HSE06+D3(BJ) predicts that bismuth diselenide in #2 (remark: doubtful) has an electron effective mass of 0.16 m_e.
DFT (r2SCAN) predicts that HfTe<sub>3</sub>Se in #40 has a N(E) within ~0.2 eV of E<sub>F</sub> of 0.129 states/eV per atom, a G<sub>H</sub> of 24.73 GPa, an E<sub>VRH</sub> of 59.00 GPa, a ν<sub>VRH</sub> of 0.193, a speed of sound (longitudinal, polycrystalline) of 3.055 km/s and a transverse wave speed c<sub>T</sub> in a polycrystalline solid of 1.885 km/s.